Task: estimate the ωB97M-V//ωB97X-D3(BJ) result for gaseous SiH3(SMe) (name: (methanethiolato)silane) (remark: not checked against measurements; the ion is at best metastable).
Answer: adiabatic electron affinity (the anion is in loosely held pieces) -0.11 eV and anion vertical detachment energy (the anion is in loosely held pieces) 3.25 eV

Q: What does CCSD(T)//ωB97X-D3(BJ) give for gaseous SiH2ClBr (name: bromochlorosilane) (remark: not checked against measurements)?
A: The adiabatic electron affinity is 0.45 eV and the anion vertical detachment energy is 2.52 eV.